First-principles data

r²SCAN+rVV10 run on CsNi20Sn4Te8 [Cmmm] (remark: the magnetic order is undecided) finished: net magnetization = 0.06 μ_B/atom
r²SCAN+U run on WPoO6 [R-3] finished: net magnetization = 0.00 μ_B/atom
r2SCAN run on V3GdO6 [C2/m] finished: net magnetization = 0.00 μ_B/atom
r2SCAN run on Zn24Se6S17 [Pm] finished: net magnetization = 0.00 μ_B/atom
r2SCAN run on Pd4LaBaGeSi3 [P4/mmm] finished: net magnetization = 0.00 μ_B/atom
r²SCAN+U run on VAlO4 [Cmcm] finished: net magnetization = 0.00 μ_B/atom
HSE06 run on Sn8La16Ca7GeO48 [R3] finished: net magnetization = 0.00 μ_B/atom
r²SCAN+rVV10 run on Mg2C3 [Pnnm] finished: net magnetization = 0.00 μ_B/atom
optB86b-vdW run on Lu3O4HSe [R-3m] finished: net magnetization = 0.00 μ_B/atom
r2SCAN run on NbHfSb [I4/mmm] finished: net magnetization = 0.00 μ_B/atom
r²SCAN+rVV10 run on Cs2PdAu2 [Immm] finished: net magnetization = 0.00 μ_B/atom
r2SCAN run on Ga3Ca3Ge3O14 [P321] finished: net magnetization = 0.04 μ_B/atom
r2SCAN run on TiMg2O3 [R3m] finished: net magnetization = 0.00 μ_B/atom
r2SCAN run on Ge3SiO8 [P3221] finished: net magnetization = 0.00 μ_B/atom
r2SCAN run on Al3CuY2 [P63/mmc] finished: net magnetization = 0.00 μ_B/atom
rev-vdW-DF2 run on MoS2 [P-62c] finished: net magnetization = 0.00 μ_B/atom
HSE06 run on CaGeO3 perovskite [Pnma] finished: net magnetization = 0.00 μ_B/atom
r2SCAN run on Sr3IrO6 [P21/c] finished: net magnetization = 0.00 μ_B/atom
r2SCAN run on HfAl2O5 [Pbam] finished: net magnetization = 0.00 μ_B/atom
PBEsol run on LiPt5Cu3 [P-3m1] finished: net magnetization = 0.00 μ_B/atom
r2SCAN run on Ag2CsPSe3S [Ama2] finished: net magnetization = 0.00 μ_B/atom
r2SCAN run on Rh3Al2Sn [P4/mmm] finished: net magnetization = 0.00 μ_B/atom
r²SCAN+rVV10 run on LaBa4S5 [I4/m] finished: net magnetization = 0.00 μ_B/atom
r2SCAN run on Al2CoFe [P4/mmm] finished: net magnetization = 0.21 μ_B/atom